r2SCAN predicts that Zr5Sb3N [P63/mcm] has a mass per unit volume of 7.82 g/cm^3, an energy of cohesion of 5.59 eV per atom and a density of states at the Fermi level of 0.63 per eV per atom.
r2SCAN gives AlTi₆GeN₂ [Fm3̄m, cubic] a mass per unit volume of 4.97 g/cm^3, an energy relative to the most stable decomposition products of 155 meV/atom, an energy of cohesion of 5.53 eV per atom and a density of states at the Fermi level of 0.81 per eV per atom.